Calculated properties

PBE+D3(BJ) gives a two-dimensional crystal of V₂PAsS₆ in Cm (1-layer) a net magnetic moment μ of 0.4 μ_B/atom.

r2SCAN+rVV10 predicts that a LiCoF₄(010) slab in P2₁/c (film 4.8 angstroms in thickness) (remark: not the ground state) has a net magnetic moment μ of 0.7 μ_B/atom.